Within r2SCAN meta-GGA, a metal with a share of the trapped electrons at an O vacancy holding one H (charge -1; with two electrons trapped on metals) in amorphous InGaZnO4 of low density (5.53 g/cm³) (remark: such values missed their lab check; a learned potential made the glass; some sites may ionize in a larger cell; some sites include a lasting rearrangement of the glass; most sites are probably less stable than at charge +1) is found to have a ⁷¹Ga QCC magnitude (C_Q), avg. of 5 sites where the metal is Ga of 23.0 MHz, a minimum absolute ⁷¹Ga quadrupolar coupling constant C_Q among 5 sites where that atom is Ga of 17.4 MHz, a magnitude of the strongest ⁷¹Ga NMR quadrupolar coupling C_Q among 5 such Ga sites of 29.7 MHz and a SD (1σ) of absolute ⁷¹Ga C_Q values (5 Ga sites) of 4.9 MHz.
Within HSE06 hybrid DFT, a N atom occupying an O lattice site next to a Zn atom occupying an Al lattice site in corundum (Al2O3) (charge +1, spin 1/2, about C1 symmetry, nucleus: Zn with 4 O at 1.84 to 2.01 Å and 1 N at 2.22 Å, part of the defect, 2.22 Å from the atom with the most spin) (remark: this charge is never the stable one) is found to have a ⁶⁷Zn quadrupolar coupling constant C_Q of -27.9 MHz, an asymmetry parameter of the electric-field-gradient (EFG) tensor of 0.15, a spin-up minus spin-down electron count in the atom's Voronoi cell of 0.021 electrons, a net s-electron spin within the atom's projector augmented-wave sphere of -0.004 electrons, a p-projected spin magnetization within the atom's PAW sphere of -0.004 electrons and a d-projected spin magnetization within the atom's PAW sphere of 0.026 electrons.
Within r2SCAN meta-GGA, a single H atom inserted into amorphous Ru70Ta30 (mean of the model structures) (remark: this method missed its lab check on diffusion barriers; a learned potential made the glass) is found to have a ΔE_ZPE for the solution energy at the most stable site from H2(g) of 0.01 eV, a zero-point vibrational energy correction to the activation energy of permeation, with respect to H2 gas of 0.03 eV and a quantum zero-point correction to the diffusion activation energy of 0.02 eV.
An ordered monolayer of the carboxylic acid C12H22O2 (R-COOH → RCOO* + H*, R = undec-10-enyl, H* on a surface anion) on pristine (110) surface of rutile SnO2 (coverage 4.66 molecules nm⁻², 2 per surface cell) was studied in rev-vdW-DF2 (remark: sensitive to the slab's thickness; not every molecule is bonded to the surface; protons moved, so the layer isn't quite the equation's product), where its tail gauche bond count equals 0 per cell, its mean number of adsorbate–substrate bonds equals 1 per molecule and its average O–Sn bond length (molecule–surface) equals 2.17 angstrom.
An Ag atom occupying a Ge lattice site in triclinic ordered GeSe0.75S0.25 (P-1, #2) (chemically ordered alloy, 2i lattice site, coordination shell of 1 S and 2 Se with mean radius 2.53 Å) was studied in r²SCAN+rVV10, where its r_min(Ag–S), charge state q = -1 equals 2.48 angstrom, its off-center displacement of Ag (charge state -1) equals 0.40 angstrom, its r_min(Ag–Ge), charge state q = -3 equals 2.58 angstrom and its off-center displacement of Ag (charge state -3) equals 0.80 angstrom.
An Ir atom occupying an Al lattice site in cubic ordered AlSb0.125As0.875 (F-43m, #216) (ordered-alloy host, Wyckoff position 16e, coordinated by 3 As and 1 Sb (mean bond length 2.49 Å)) was studied in r²SCAN with HSE06 band edges, where its zero-phonon line energy E_ZPL for capture of an electron by the defect with charge +1 equals 0.88 eV, its d_FC (electron capture, initial charge state +1) equals 0.21 eV, its mean phonon energy E_ph for capture of an electron by the +1 charge state equals 26 meV, its Huang–Rhys factor (lower bound) for electron capture in the +1 charge state equals 8.2, its classical NMP barrier (e⁻ capture, initial charge state +1) equals 0.52 eV and its photoluminescence linewidth at 300 K for recombination of a conduction-band electron with the defect in charge state +1 equals 0.26 eV.
A C atom occupying an O lattice site in rutile GeO2 (charge state -1, 1 unpaired electron, free-carrier scattering neglected, defect concentration 1×10²⁰ cm⁻³, directionally averaged) was studied in r²SCAN + T-matrix and Boltzmann transport (remark: this method missed its lab check on dopants that give free carriers; leaves out scattering by the defect's spin or reorientation), where its lattice thermal conductivity at 300 K with defect scattering from the mass difference only equals 53.3 W m⁻¹ K⁻¹.
Within r²SCAN+rVV10, carbon substituted on a Si site at the CSL interface between C54-type TiSi2(001) and bilayer graphene (substituting on the most open Si site, one solute atom per 0.59 nm², matched at 1:4 surface cells, rotated by 0.1°, graphene strained by -2.8% and -3.4%, with a the shortest axis and c the longest) (remark: not checked against measurements; an idealized interface, with no sites tried inside the graphene) is found to have a segregation energy from its most stable form, off the lattice sites beside an empty Si site, in bulk TiSi2 (negative if bound) of -2.20 eV.